r2SCAN with spin-orbit coupling run on Hg2BiF5 in Amm2 finished: proportion of conduction band edge spin polarization along one axis, r2SCAN meta-GGA = 99 %, r2SCAN spin splitting at the conduction band minimum = 14 meV, r²SCAN spin-splitting energy ΔE at the VBM = 12 meV, Rashba parameter at the conduction band minimum (r2SCAN) = 0.20 eV Å, r2SCAN VBM valley splitting = 12 meV
DFT-r2SCAN run on FeHf6Sb2 in P-62m finished: RMS Fermi velocity vF,rms = 2.93 10⁵ m/s
DFT-PBEsol run on ReMoHf in Imma finished: ξ0 (clean limit) = 85 nm, λ⟨ω²⟩ = 230 meV², superconducting gap variation over the Fermi surface = 46 %, London magnetic penetration depth of the defect-free crystal = 55 nm, logarithmic average phonon frequency ω_log = 15.6 meV, depairing current density Jd of the defect-free crystal = 39 MA/cm²
HSE06 with spin-orbit coupling run on Cs2GeI4 in Fmm2 finished: HSE06 single-axis weight of the spin polarisation at the bottom of the conduction band = 100 %, conduction-band-edge spin splitting calculated with HSE06 = 6 meV, energy gap Eg from the HSE06 hybrid functional with spin–orbit interaction = 1.29 eV, single-axis spin fraction at the valence band edge in HSE06 = 99 %, HSE06 spin-splitting energy ΔE at the VBM = 0.000 meV, Rashba parameter at the conduction band minimum (HSE06) = 0.45 eV Å